Calculated properties

At the r²SCAN-D4//ωB97X-D3(BJ) level, gaseous SiHBr3 (name: tribromosilane) shows an ionization energy (adiabatic) of 10.13 eV.